cobalt nickel silicide (CoNi2Si6) (I4/mmm) by GGA-PBEsol => formation energy from the elements -0.53 eV per atom
WS2, sheet by GGA-PBE => electron affinity χ 3.91 eV
InGaZnO4 (R3m) by GGA-PBEsol => atomic volume 11.7 Å³/atom
CdZnAl2Ga2O8 (Imm2) by LDA => calculated bandgap 2.53 eV
L21 Ru2FeSn(110) surface, 8.7 Å thin film by GGA-PBEsol => E_vac − E_F 4.67 eV
KMgBi (P4/nmm), neutral Mg vacancy, 24-atom cell, from the pure elements by GGA-PBE (remark: doubtful) => E_form 1.90 eV
Co3Pd intermetallic (Pm-3m) by GGA-PBEsol => atomic volume 11.6 Å³/atom
Ag2CuAl (P3m1) by EAM (force field) => lowest q = 0 optical phonon frequency ν_opt (minus sign if imaginary) 54.38 cm^-1